First-principles data

SrPbCu₂Sb₂ (#164) | GGA-PBEsol | lowest optical-branch frequency at the BZ center (negative for an imaginary mode) 47.98 cm⁻¹
ilmenite-type zinc metastannate | HSE | lowest optical-branch frequency at the BZ center (negative for an imaginary mode) 115.5 cm⁻¹
BaCdPt2In (F222) | HSE | lowest optical-branch frequency at the BZ center (negative for an imaginary mode) 71.93 cm⁻¹
MgRhF₆ (#148) | PET-OMat-S (machine-learned potential) | lowest optical-branch frequency at the BZ center (negative for an imaginary mode) 107.5 cm⁻¹
LiCN (Pnma) | PET-MAD-S 1.6 (machine-learned potential) (remark: doubtful: it relaxed to a cell whose proportions differ from the given one's by over 8%) | lowest optical-branch frequency at the BZ center (negative for an imaginary mode) 59.27 cm⁻¹
Cd₂HgSSe₂ (#156) | PBEsol+D3(BJ) | lowest optical-branch frequency at the BZ center (negative for an imaginary mode) 19.59 cm⁻¹
MgTi2O4 (Fd-3m), +1% biaxial strain in the (110) plane | GFN1-xTB (tight binding) | lowest optical-branch frequency at the BZ center (negative for an imaginary mode) 58.08 cm⁻¹
PdSe₂F (#20), uniaxial ε_[100] = +3%, ε⊥ = 0 | GGA-PBEsol | lowest optical-branch frequency at the BZ center (negative for an imaginary mode) 59.61 cm⁻¹
Zr2Mo3Ir (R-3m), +1.5% shear strain between [11-20] and [1-100] | r²SCAN | lowest optical-branch frequency at the BZ center (negative for an imaginary mode) 109.6 cm⁻¹
In₂AlN₃ (#156), 15 GPa | GGA-PBEsol | lowest optical-branch frequency at the BZ center (negative for an imaginary mode) 55.19 cm⁻¹ | isotropic average of the lattice thermal conductivity tensor at 300 K 62.18 W/(m·K) | lattice thermal conductivity κ⊥ (normal to c) at 300 K 72.06 W/(m·K) | c-axis component of the lattice thermal conductivity tensor at 300 K 42.42 W/(m·K) | lattice thermal conductivity (κxx + κyy + κzz)/3 at 300 K with one isotope per element 62.52 W/(m·K)
BeAg₂TiS₄ (#121), uniaxially strained by -1% along [100] | GGA-PBEsol | lowest optical-branch frequency at the BZ center (negative for an imaginary mode) 45.71 cm⁻¹
VCr₃ (#71) | GGA-PBEsol | lowest optical-branch frequency at the BZ center (negative for an imaginary mode) 231.4 cm⁻¹
L10 VPt, uniaxially strained by +2% along [001] | PBEsol+D3(BJ)-ATM | lowest optical-branch frequency at the BZ center (negative for an imaginary mode) 177.0 cm⁻¹
A15 Cr₃Ge, (111) in-plane biaxial strain of -4.5% | CHGNet 0.3.0 (machine-learned potential) | lowest optical-branch frequency at the BZ center (negative for an imaginary mode) 99.63 cm⁻¹
Pb₃CdTe₄ (#47), (001) in-plane biaxial strain of +2% | GGA-PBEsol | lowest optical-branch frequency at the BZ center (negative for an imaginary mode) -47.88 cm⁻¹
Nb₂Ni₃RhAl₆ (#107) | PET-MAD-S 1.6 (machine-learned potential) | lowest optical-branch frequency at the BZ center (negative for an imaginary mode) 125.8 cm⁻¹